DFT results

At the PW6B95-D3(BJ)//ωB97X-D3(BJ) level, the reaction HfCl₄(g) + Si₂Cl₆(g) → Hf(SiCl₃)Cl₃(g) + SiCl₄(g) (remark: not checked against measurements; an atom bridges the metal and another atom in the product) shows a Δ_rH(298 K) of 98.3 kJ mol⁻¹.

According to ωB97M-V//ωB97X-D3(BJ), the gas-phase ligand exchange Rh(C2H4)2(acac) + Si2H6 → RhH(C2H4)2 + CH3C(O)CHC(CH3)OSiH2SiH3 (acac: acetylacetonate) (remark: not checked against measurements) has a Δ_rH(298 K) of 96.7 kJ mol⁻¹, a reaction free energy ΔG at 100 °C and 1 bar of 80.2 kJ mol⁻¹, a reaction free energy ΔG at 200 °C and 1 bar of 75.9 kJ mol⁻¹, a reaction free energy ΔG at 300 °C and 1 bar of 71.6 kJ mol⁻¹ and a reaction free energy ΔG at 400 °C and 1 bar of 67.4 kJ mol⁻¹.

At the r2SCAN-D4//ωB97X-D3(BJ) level, the gas-phase insertion WH2Cp2 + GeH2 → WH(GeH3)Cp2 (remark: the same calculation in ωB97M-V missed its lab check on transition metals' reaction enthalpies) shows a Δ_rH(298 K) of -212.5 kJ mol⁻¹.

According to ωB97M-V//ωB97X-D3(BJ), the protonolysis reaction AlH(CH₃)₂ + (CH₃)₃CNH₂ → Al((CH₃)₃CNH)(CH₃)₂ + H₂ in the gas phase has a Δ_rH(298 K) of -84.8 kJ mol⁻¹, a reaction free energy ΔG at 100 °C and 1 bar of -62.1 kJ mol⁻¹, a reaction free energy ΔG at 200 °C and 1 bar of -56.0 kJ mol⁻¹, a reaction free energy ΔG at 300 °C and 1 bar of -50.2 kJ mol⁻¹ and a reaction free energy ΔG at 400 °C and 1 bar of -44.5 kJ mol⁻¹.